First-principles data

monoclinic IrHgCl₆ [C2] by r²SCAN+D3(BJ) -> cell length a 6.463 Å, b lattice parameter 11.24 Å, c-axis lattice parameter 5.954 Å, density 5.003 g/cc, mean NN distance 2.364 Å, lattice angle β of the conventional cell 111.7 degrees
cubic AgFe₅Ge₂ [Pn-3m], far pair by DFT (r2SCAN) -> mean density of states in a window of roughly ±0.4 eV centred on E_F 0.652 states/eV per atom, spin polarization near E_F -47.51 %, total magnetic moment per cell 26.04 μ_B, largest on-site spin moment 2.860 μ_B